Computed values

Q: What does r2SCAN on r2SCAN+rVV10 geometries give for a free-standing HfO2 slab (parent phase: tetragonal P42/nmc, orientation: (101), cation layers: 6) (Miller indices based on a 3.6 × 3.6 × 5.2 Å unit cell, unpassivated, 2 In_Hf + 1 V_O per 45 Å² cell, In in the surface cation layer) (remark: the same calculation in r2SCAN+rVV10 missed its lab check; includes the doped film's leaving its phase; the doped film is only metastable with the dopants in the middle)?
A: The segregation energy from the film's middle (negative if favorable) is -1.547 eV per In.